First-principles data

We ran the Bethe-Salpeter equation for an X-ray absorption spectrum (on r²SCAN's bands) on Sr5Bi3N (#140) and found that its BSE absorption cross-section at the first N K-edge peak is 2.26 Mb.